Simulation summary

When Mn on Mg's site in MgSn2O5 (Cmcm) is calculated with r2SCAN, against HSE06's band edges, the defect donor level below the conduction band edge is 0.70 eV and the distance of the deepest charge transition level from the closer band edge is 1.32 eV. When tetragonal copper aluminum telluride (I-42d) is calculated with QSGW, the minimum direct band gap (QSGW) is 2.75 eV. As measured, it has a band gap of 2.06 eV (chalcopyrite, 300 K). When trigonal FeGa2F9 (P-3m1) is calculated with HSEsol, the heat of formation is -2.76 eV per atom. When antimony at the zinc position (SbZn) in tetragonal ZnIn2SnP4 (I-42m) is calculated with the study of a defect in HSE06 (with r2SCAN's lattice and size correction), the donor ionisation energy EC − ED calculated with HSE06 is 0.03 eV and the HSE06 depth of the defect's deepest level from the nearer band edge is 0.66 eV.